DFT (r2SCAN) predicts that Sr3BiO (Pm-3m) has a mean atomic volume of 27.8 Å³/atom.